First-principles data

Formula	Symmetry	System	Theory	Remark	Result
ordered FeGa0.25Al0.75	Pmmm	substitutional Os on the Fe site (next to 8 Al), 1/16 substitution	SOGGA	-	density of states within about 0.4 eV of the Fermi energy 1.066 states/eV per atom; spin polarization near EF -58.08 %; net spin magnetization integrated over the cell 11.15 μ_B; largest single-site spin moment (m_max) 1.036 μ_B
Pd3AuCu4Sn4	I4mm	-	GGA-PBEsol	-	formation energy per atom -0.23 eV/atom
ScPd9Ag2 intermetallic	P4/mmm	neutral Ag antisite on the Pd site (site 1 of 4), calculated in a cell of 24 atoms	HSE12s	-	density of states within about 0.4 eV of the Fermi energy 0.505 states/eV per atom
Pd3Cu13	Amm2	neutral Pd-on-Cu antisite (site 3 of 7), 32-atom cell, Pd-rich	LDA	doubtful: it includes the strain energy of another functional's geometry	energy of formation -0.32 eV
NbPdGa intermetallic	I4mm	(110) surface plane, 12.3 Å thin film	HSE06	-	density of states within about 0.2 eV of the Fermi energy 0.430 states/eV per atom
SrPd2GaSn intermetallic	P4/nmm	(100) surface plane, 9.2 Å thin film	vdW-DF3-opt1	-	work function φ 3.88 eV
Zr3NbS8 (zirconium niobium sulfide)	R-3m	neutral S interstitial, calculated in a cell of 24 atoms	rVV10	-	density of states within about 0.4 eV of the Fermi energy 0.367 states/eV per atom
Ba3Au4Cu2 intermetallic	C2/m	(001) surface plane, 8.7 Å thin film	r²SCAN	-	work function φ 2.81 eV
Li2SrAsH	Cmcm	-	r²SCAN	-	lattice constant a 4.236 angstrom; lattice parameter b 11.13 angstrom; lattice parameter c 7.310 angstrom
La2PtAs	Cmcm	-	GGA-PBEsol	-	volume per atom 26.5 Å^3/atom
TiMo2S6	Cm	Bi substituting for Mo (site 2 of 2), 1 in 6	HSE06+D3(BJ)	-	density of states within about 0.4 eV of the Fermi energy 0.180 states/eV per atom
Hf5S3Se5Te2	P3m1	-	r2SCAN+D3(BJ)	-	lattice constant a 3.750 angstrom; lattice parameter c 31.24 angstrom